First-principles data

r2SCAN predicts that hexagonal Y5Si3C in P6_3/mcm, hexagonal has an average Bader volume of Y of 16.1 Å^3, an average Bader volume of Si of 33.8 Å^3 and an average Bader volume of C of 18.2 Å^3.

r²SCAN+rVV10 predicts that cubic potassium cesium antimonide has a second-order elastic constant C11 of 26.0 GPa, a second-order elastic constant C12 of 10.8 GPa and a second-order elastic constant C44 of 13.9 GPa.

r²SCAN+rVV10 gives tetragonal Bi2Ag2Ba in P4/nmm, tetragonal a Ba-site V_zz of 2.53 ×10²¹ V/m², an EFG asymmetry (Ba) of 0.00, an absolute value of the nuclear quadrupole coupling constant of barium of 14.4 MHz and a highest nuclear quadrupole resonance frequency of barium of 7.21 MHz.

r²SCAN+rVV10 predicts that C9H18ClN in P21 has a valence-band separation E_v1 − E_v2 of 0.00 eV.

r2SCAN gives tetragonal YbClF in P4/nmm, tetragonal a fluorine 2p occupation number per atom of 5.6 and an occupied F 2p band centre relative to the VBM of -8.44 eV.

r²SCAN+rVV10 predicts that rhombohedral ordered Mg0.5Cd0.5Se in R3m, rhombohedral has a rigidity modulus of 15.6 GPa, a Young's modulus E of 42.5 GPa, a negative ratio of transverse to axial strain of 0.36, a density of 4.50 g/cm³, a bulk modulus under hydrostatic loading of 52.1 GPa and an A_U of 1.3.

r2SCAN gives monoclinic Al2Ga4Ba3 in C2/m, monoclinic a N(E_F) of 0.47 per eV per atom.

r2SCAN predicts that Sc6P5Se in C2/m has a heat of formation of -1.77 eV/atom.